DFT results

Compound, Space group, Method, Result
As2 Cl3 P1 Si3, P31m, hybrid DFT (HSE06), computed minimum direct band gap 3.57 eV
Bi2BrCl7, P1, r2SCAN+rVV10, magnetic moment 0.0 μB per atom
O13 S4 Sr1, P1, r2SCAN+rVV10, volume per atom 14 Å^3/atom
Nb1 Re1 Ti2, F4̄3m, DFT (r2SCAN), volumetric mass density 9.47 g/cm3; cohesive energy 6.07 eV/atom; electronic DOS g(EF) 0.569 per eV per atom